Task: estimate the HSE06 with spin-orbit coupling result for Hg2TeS (#122).
Answer: signed inversion gap at the HSE06 level (positive if normal, negative if inverted) -0.12 eV

Task: estimate the HSE06 with spin-orbit coupling result for GeSbSe (C2/m).
Answer: signed inversion gap at the HSE06 level (positive if normal, negative if inverted) 1.20 eV, HSE06+SOC band gap 0.37 eV and HSE06 topologically non-trivial gap 0.00 eV